Calculated properties

CaGa2H2 (P-3m1)
functional: DFT (r2SCAN)
calculated density: 4.23 g/cm^3
formation energy ΔE_cp relative to the most competing phases: -30 meV atom⁻¹
cohesion energy: 2.93 eV/atom
D(E_F): 0.04 per eV per atom